DFT results

According to transition-state theory with Eckart tunneling on r²SCAN-D4//ωB97X-D3(BJ), the abstraction reaction Al(CH₃)₂Cl + O → Al(CH₂)(CH₃)Cl + OH in the gas phase (remark: in ωB97M-V at 300 °C it's limited by collisions, so only an upper bound; overstated, as the saddle lies below the reactants; the pair may be trapped as a complex) has a log10 of the rate constant in cm³ molecule⁻¹ s⁻¹ (100 °C, high-pressure limit) of -9.2, a log10 of the rate constant in cm³ molecule⁻¹ s⁻¹ (200 °C, high-pressure limit) of -9.2, a log10 of the rate constant in cm³ molecule⁻¹ s⁻¹ (300 °C, high-pressure limit) of -9.1 and a log10 of the rate constant in cm³ molecule⁻¹ s⁻¹ (400 °C, high-pressure limit) of -9.1.

According to PBEsol on HSE06 geometries, a P–vacancy defect pair (P_Si–V_C) in 3C-carborundum in F4̄3m (3C polytype, charge +2, spin 1/2, about C3v symmetry, nucleus: Si with 4 C at 1.88 to 1.91 Å, 6.27 Å from the atom with the most spin, mean of 3 alike) has a net spin on the atom (in its Voronoi cell) of 0.005 electrons.

According to HSE06, an Al–Mo defect pair (Al_In–Mo_In) in bixbyite indium sesquioxide (charge +1, spin 1, on the In site with 6 O at a mean 2.18 Å and the In site with 6 O at a mean 2.19 Å, about C1 symmetry, nucleus: In with 6 O at 2.13 to 2.26 Å, 3.39 Å from the atom with the most spin) (remark: rough, as it's sensitive to the k-mesh; the isotropic part lacks core polarization) has a principal ¹¹⁵In hyperfine value (smallest in size) of 106 MHz, a principal ¹¹⁵In hyperfine value (middle in size) of 106 MHz and a principal ¹¹⁵In hyperfine value (largest in size) of 113 MHz.

At the ωB97M-V/SMD//B3LYP-D4 with 12 explicit outer waters level, [Cr(C₂H₈N₂)(OH)(H₂O)₃]2+ in water (octahedral, quartet, ligand bound by 2 amine N; ligand, in any protonation state: ethylenediamine) shows a total intrinsic atomic orbital charge on the outer waters of 0.35 e.

According to r2SCAN, columbium (Nb) in Im3̄m (in shear on (110) along [001], other stresses relaxed) (remark: the structure may change to another form before the highest stress) has a volume change (at 3% shear strain) of 0.0 %, a volume change (at 3.5% shear strain) of 0.0 %, a volume change (at 7% shear strain) of 0.1 %, a volume change (at 10.5% shear strain) of 0.3 %, a volume change (at 14% shear strain) of 0.4 % and a volume change (at 17.5% shear strain) of 0.6 %.

At the r²SCAN+rVV10 level, tetragonal (P42/nmc) HfO2 with Al on 3.12% of the cation sites, Y on 3.12% of the cation sites and compensating vacancies on 1.56% of the O sites (stress-free, one quasi-random Hf30AlYO63 cell) (remark: not checked against measurements; the tetragonal cell is distorted, and is tetragonal only on average) shows a Hill bulk modulus of 182 GPa and a Hill shear modulus of 63 GPa.

At the optB86b-vdW on r²SCAN geometries level, an In atom occupying a Si lattice site (In_Si) in titanium carbosilicide (Ti₃SiC₂) in P6₃/mmc (remark: not checked against measurements) shows a solution energy (against bulk In and bulk Si) of 0.97 eV.

At the PBEsol on rescaled r²SCAN geometries level, an unsupported 3-nm-thick nanosheet with (101̄0) faces, made of Pd₂Al₃ in P3̄m1 (25 atomic layers, both faces Al-terminated, 300 K, current along [0001]) (remark: not checked against measurements) shows a ballistic conductance per width of 13.3 G₀/nm, a ballistic conductance per cross-sectional area of 0.346 ×10¹⁵ S/m², a ratio to the bulk's ballistic conductance per area of 0.752 and a ratio to the bulk's conductivity (at the same constant relaxation time) of 0.700.